First-principles data

Compound & Space group & Theory & Result & measured \\
\hline
orthorhombic Ca2BCF3 & Cmce & r²SCAN+rVV10 & density 3.11 g/cm³; energy above competing phases 7 meV/atom; cohesive energy 5.92 eV/atom & - \\
tetragonal La2BeN2 & I4/mmm & PBE & density 6.32 g/cm³; energy above competing phases 7 meV/atom; cohesive energy 5.60 eV/atom; states at Fermi level 0.48 per eV per atom & - \\
monoclinic Ge2(OH)Br & Cm & r²SCAN+rVV10 & density 3.82 g/cm³; energy above competing phases 159 meV/atom; cohesive energy 3.58 eV/atom & - \\
LiGaSi2N4 & I-4 & r²SCAN+rVV10 & density 4.01 g/cm³; energy above competing phases 23 meV/atom; cohesive energy 5.37 eV/atom & - \\
rhombohedral Tl4V2O7 (thallium pyrovanadate) & R-3m & r2SCAN & density 5.72 g/cm³; energy above competing phases 58 meV/atom; cohesive energy 4.70 eV/atom & Tl4V2O7 (phase not stated): density 8.21 g/cm³ (292 K) \\
monoclinic Cs2SnH2Br4 & C2/m & r2SCAN & density 3.79 g/cm³; energy above competing phases 102 meV/atom; cohesive energy 2.73 eV/atom & - \\
orthorhombic YBe3Al2 & Cmmm & r2SCAN & density 3.31 g/cm³; energy above competing phases 133 meV/atom; cohesive energy 3.99 eV/atom; states at Fermi level 0.42 per eV per atom & - \\
orthorhombic NaCuZrS3 & Cmcm & r2SCAN & density 3.87 g/cm³; energy above competing phases -17 meV/atom; cohesive energy 4.67 eV/atom & - \\
rhombohedral LuBi3O6 & R3 & r²SCAN+D4 & density 9.67 g/cm³; energy above competing phases 69 meV/atom & - \\
rhombohedral RbY3S4 & R-3m & r2SCAN & density 4.15 g/cm³; energy above competing phases 9 meV/atom; cohesive energy 5.32 eV/atom; states at Fermi level 0.33 per eV per atom & - \\
cubic NaIrO3 & Pm-3m & r2SCAN & density 7.64 g/cm³; energy above competing phases 182 meV/atom; cohesive energy 4.35 eV/atom; states at Fermi level 0.38 per eV per atom & - \\
triclinic Hg2SnF6 & P-1 & PBEsol & density 6.95 g/cm³ & - \\
cubic BaCa3Pd & Pm-3m & r2SCAN & density 3.09 g/cm³; energy above competing phases 21 meV/atom; cohesive energy 2.79 eV/atom; states at Fermi level 0.75 per eV per atom & - \\
NaFeF3 & Cc & r²SCAN+U & density 3.61 g/cm³; energy above competing phases 9 meV/atom & - \\
rhombohedral SrBi2Te4 & R-3m & LDA & density 7.19 g/cm³ & - \\
cubic ThSb (thorium monoantimonide) & Pm-3m & r2SCAN & density 10.09 g/cm³; energy above competing phases 164 meV/atom; cohesive energy 5.18 eV/atom; states at Fermi level 0.50 per eV per atom & - \\